* bare Ru(0001), reaction Ru(tmm)(CO)3 → C7H5O3Ru* + H* (by C-H scission; Ru(tmm)(CO)3 = tricarbonyl(trimethylenemethane)ruthenium) at a full inhibitor layer of benzaldehyde (bound by benzaldehyde → C7H5O* + ½ H2; 2.5 per nm²), less one molecule per cell,, 1.57 nm² cell, gas at 10 Pa: transition-state theory on rev-vdW-DF2//r2SCAN+rVV10 (remark: not checked against measurements; assumes that the H is carried off; with estimated vibrations) log10 of the net rate per site in s⁻¹, ignoring competing reactions (150 °C) 0.0, log10 of the net rate per site in s⁻¹, ignoring competing reactions (250 °C) -0.3, log10 of the net rate per site in s⁻¹, ignoring competing reactions (350 °C) -0.4
* amorphous HfO₂ with 6.7 OH/nm², reaction HfCl4 → HfCl3* + Cl* at a full inhibitor layer of butylphosphonic acid (bound by BuPO3H2 + OH* → PC4H10O3* + H2O; 3.3 per nm²), cell footprint 1.19 nm², gas pressure set to 10 Pa: transition-state theory on ωB97M-V//r2SCAN+rVV10 (remark: not checked against measurements; a lower path may exist; from a constrained structure, not a true saddle; one patch of a glass that a learned potential made; the product can fall back, so it assumes a further step that takes 1 s; the top may be a constrained point on the way into the layer; with estimated vibrations) log10 of the net rate per site in s⁻¹, ignoring competing reactions (150 °C) -2.1, log10 of the net rate per site in s⁻¹, ignoring competing reactions (250 °C) -1.1, log10 of the net rate per site in s⁻¹, ignoring competing reactions (350 °C) -2.1
* bare tungsten(110), reaction Ru(EtCp)2 → Ru(EtCp)* + EtCp* (Ru(EtCp)2 = bis(ethylcyclopentadienyl)ruthenium), cell footprint 1.13 nm², gas pressure set to 10 Pa: transition-state theory on optB88-vdW//r2SCAN+rVV10 (remark: r2SCAN+rVV10 missed its lab check on sticking probabilities; a higher saddle may lie on the way; crowded by its periodic images; the adsorbed molecule has a nearly broken bond; the product can fall back, so it assumes a further step that takes 1 s; with estimated vibrations) log10 of the net rate per site in s⁻¹, ignoring competing reactions (150 °C) 2.0, log10 of the net rate per site in s⁻¹, ignoring competing reactions (250 °C) 1.6, log10 of the net rate per site in s⁻¹, ignoring competing reactions (350 °C) 1.4, log10 of the net rate per site in s⁻¹, ignoring competing reactions (450 °C) 1.2
* amorphous Al2O3 with 7.2 OH per nm², reaction O-H* + MoO2Cl2 → O-MoO2Cl* + HCl at a full inhibitor layer of methanesulfonic acid (bound by MeSO3H + OH* → CH3SO3* + H2O; 3.6 per nm²), less one molecule per cell,, 1.11 nm² cell, gas at 10 Pa: transition-state theory on ωB97M-V//r2SCAN+rVV10 (remark: not checked against measurements; one patch of a glass that a learned potential made; the slab has a lower form; with estimated vibrations) log10 of the net rate per site in s⁻¹, ignoring competing reactions (250 °C) -1.4, log10 of the net rate per site in s⁻¹, ignoring competing reactions (400 °C) -1.2, log10 of the net rate per site in s⁻¹, ignoring competing reactions (550 °C) -1.0
* amorphous SiO₂ with 4.1 OH/nm², reaction O-[C4H12NSi]* + Zr(NMe2)4 → O-Zr(NMe2)3* + [C4H12NSi]NMe2 (Zr(NMe2)4 = tetrakis(dimethylamido)zirconium) at a full inhibitor layer of bis(dimethylamino)dimethylsilane (bound by SiMe2(NMe2)2 + H* → SiC4H12N* + C2H7N; 2.1 per nm²), less one molecule per cell,, cell footprint 1.45 nm², gas pressure set to 10 Pa: transition-state theory on ωB97M-V//r2SCAN+rVV10 (remark: not checked against measurements; one patch of a glass that a learned potential made; the reference layer relaxed to a lower form; the slab has a lower form; with estimated vibrations) log10 of the net rate per site in s⁻¹, ignoring competing reactions (150 °C) -11.1, log10 of the net rate per site in s⁻¹, ignoring competing reactions (250 °C) -10.0, log10 of the net rate per site in s⁻¹, ignoring competing reactions (350 °C) -9.2
* a-Si₃N₄ with 4.3 NH₂/nm² and 4.3 NH/nm², reaction [C5H7O2]* + Mo(cht)(CO)3 → [C5H7O2]Mo(cht)(CO)2* + CO (Mo(cht)(CO)3 = tricarbonyl(cycloheptatriene)molybdenum) at a full inhibitor layer of acetylacetone (enol) (bound by Hacac + NH2* → C5H7O2* + NH3; 3.4 per nm²), less one molecule per cell,, cell footprint 1.16 nm², gas pressure set to 10 Pa: transition-state theory on ωB97M-V//r2SCAN+rVV10 (remark: not checked against measurements; an unconfirmed saddle; its edge-sharing tetrahedra may be unusually reactive; one patch of a glass that a learned potential made; the slab has a lower form; with estimated vibrations) log10 of the net rate per site in s⁻¹, ignoring competing reactions (150 °C) -11.5, log10 of the net rate per site in s⁻¹, ignoring competing reactions (250 °C) -9.4, log10 of the net rate per site in s⁻¹, ignoring competing reactions (350 °C) -8.0
* bare TiN(100), reaction Ru(chd)(CO)3 → C9H7O3Ru* + H* (by C-H scission, on the surface's metal atoms; Ru(chd)(CO)3 = tricarbonyl(1,3-cyclohexadiene)ruthenium) at a full inhibitor layer of butanethiol (bound by BuSH → C4H9S* + ½ H2; 5.6 per nm²), 1.78 nm² cell, gas at 10 Pa: transition-state theory on rev-vdW-DF2//r2SCAN+rVV10 (remark: not checked against measurements; from a constrained structure, not a true saddle; its electronic state is in doubt; the final products' energy is unknown; the inhibitors move aside, over an unknown barrier; the reference layer relaxed to a lower form; with estimated vibrations) log10 of the net rate per site in s⁻¹, ignoring competing reactions (150 °C) -64.0, log10 of the net rate per site in s⁻¹, ignoring competing reactions (250 °C) -52.1, log10 of the net rate per site in s⁻¹, ignoring competing reactions (350 °C) -44.0
* bare copper(111), reaction SiMe3(NEt2) → C7H18NSi* + H* (by C-H scission; SiMe3(NEt2) = (diethylamino)trimethylsilane), cell footprint 0.88 nm², gas pressure set to 10 Pa: transition-state theory on r2SCAN+rVV10 (remark: this method missed its lab check on sticking probabilities; assumes that the H is carried off) log10 of the net rate per site in s⁻¹, ignoring competing reactions (150 °C) 3.1, log10 of the net rate per site in s⁻¹, ignoring competing reactions (250 °C) 2.3, log10 of the net rate per site in s⁻¹, ignoring competing reactions (350 °C) 1.8, log10 of the net rate per site in s⁻¹, ignoring competing reactions (450 °C) 1.5